Computed values

We ran ωB97X-D3(BJ) on the gas-phase ligand exchange Sb(N(CH3)2)3 + Zn(C2H5)2 → Sb(N(CH3)2)2(C2H5) + Zn(N(CH3)2)(C2H5) and found that its newly formed Sb–C bond distance in product 1 is 2.14 Å, its Mayer bond order of the new Sb-C bond in the first product is 1.04, its first product's Hirshfeld charge on antimony is 0.39 e, its length of the new zinc–nitrogen bond in the second reaction product is 1.82 Å, its Mayer bond order between the newly bonded Zn and N atoms in the second product is 0.98 and its Hirshfeld atomic charge of Zn in the second reaction product is 0.50 e.